{"formula": "EuRuTeO₆", "sg": "P3̄1c", "xc": "r2SCAN meta-GGA", "magnetization [T]": 0.48, "spin polarization of the density of states at the Fermi level [%]": 100}
{"formula": "Gd3Ni", "sg": "Pnma", "xc": "r2SCAN meta-GGA", "magnetization [T]": 2.53, "spin polarization of the density of states at the Fermi level [%]": 16}
{"formula": "CsKReS₄", "sg": "P2₁/m", "xc": "r2SCAN+rVV10", "magnetization [T]": 0.056, "spin polarization of the density of states at the Fermi level [%]": 100}
{"formula": "Na2CuVF7", "sg": "Pnma", "xc": "r2SCAN+U", "magnetization [T]": 0.085}